When La2YRu (space group Cmcm) is calculated with r2SCAN, the mean ε2 over 800–2500 nm (interband only, no Drude term) is 45.
We ran r2SCAN on La₃Pd₂PtIn₃ (space group #189) and found that its DOS at the Fermi level is 0.90 per eV per atom.
We ran r2SCAN on Ba₂Pd₆SnSb (space group #12) and found that its DOS at the Fermi level is 0.42 per eV per atom.
We ran r2SCAN on TaRuSi (space group P-62m) and found that its bare Drude plasma energy is 2.71 eV, its minimum Drude plasma frequency over polarization directions is 2.18 eV, its lowest volume plasmon energy E_p is 22.54 eV, its solar absorptance α_s (opaque) is 44 %, its VLT (10 nm film) is 14 % and its width of the hyperbolic region is 0.00 eV.